Calculated properties

La4Co2Si3Ge (Cm) was studied in PET-OMat-S (machine-learned potential), where its vt (polycrystal) equals 2.252 km/s and its θD from the mean sound velocity equals 265.8 K.
TaVRh6 (P4/mmm) was studied in r2SCAN meta-GGA, where its lattice parameter along the a axis equals 5.411 angstrom and its c lattice constant equals 3.812 angstrom.